Computed values

| crystal | system | method | remark | result |
|---|---|---|---|---|
| hydroxylated monoclinic HfO2(-111), with 2.3 terminal OH and 2.3 bridging OH per nm² | band of the O-H stretch of weakly hydrogen-bonded OH bonded to Hf (one mode per cell) at the reacting site before the step (O)2HfCl2* + H2O → (O)2HfCl(OH)* + HCl (earlier: HfCl4 binds at O-H and loses Cl as HCl, then the grafted group loses Cl as HCl to another O-H), 1.3 nm² cell | r2SCAN+rVV10 | such values missed their lab check in r2SCAN+rVV10 | harmonic wavenumber 3740 cm-1; harmonic wavenumber with D in place of H 2723 cm-1 |
| alpha-cristobalite SiO₂ (101) surface carrying 4.9 × 10¹⁴ single silanols/cm² | band of the bend of OH bonded to Hf and Si (mixed with the bend of OH bonded to Si; motion of the slab's own bonds; the higher in wavenumber of 2 such; 2 modes per cell) at the reacting site before the step Hf-O-H* + ZrCl4 → Hf-O-ZrCl3* + HCl (earlier: HfCl4 binds at O-H and loses Cl as HCl, then H2O replaces the grafted group's Cl with OH, releasing HCl (three times)), 1.6 nm² surface cell | rev-vdW-DF2 | such values missed their lab check in r2SCAN+rVV10 | harmonic wavenumber (intensity-weighted mean) 981 cm-1 |
| β-silicon nitride | Ti_Si-B_Si complex, charge -1, Cs symmetry, local vibrational mode: the 2nd highest of 3, in a phonon gap | HSE06 at r2SCAN's lattice | its lab check passed, but had no case like this | harmonic wavenumber 814 cm-1 |
| clean p(2×2)-reconstructed Si(100) surface with asymmetric dimers | band of the symmetric N-C stretch of CH3 bonded to N (mixed with the rock of CH3 bonded to N; Si-N stretch of N bonded to two C and Si; one mode per cell) at the reacting site after the step SiMe3(NMe2) → SiMe3* + NMe2*, 1.2 nm² surface cell | rev-vdW-DF2 | the product may have lower forms | harmonic wavenumber 969 cm-1 |
| hydroxylated (0001) surface of α-Al₂O₃ at a bridging OH coverage of 15.3 nm⁻² | band of the bend of OH bonded to two Al (one mode per cell) at the reacting site before the step O-HfCl3* + H2O → O-HfCl2(OH)* + HCl (earlier: HfCl4 binds at O-H and loses Cl as HCl), 1.4 nm² surface cell | DFT (PBEsol) | such values missed their lab check in r2SCAN+rVV10 | harmonic wavenumber 919 cm-1 |
| H/Si₀.₅Ge₀.₅(100)-(2×1) with two H per dimer (one on each atom) | band of the bend of SiH bonded to three Ge (2 modes per cell) at the reacting site before the step Si-H* + HfCl4 → Si-HfCl3* + HCl, 1.2 nm² surface cell | rev-vdW-DF2 | one random arrangement of the alloy | harmonic wavenumber (intensity-weighted mean) 574 cm-1 |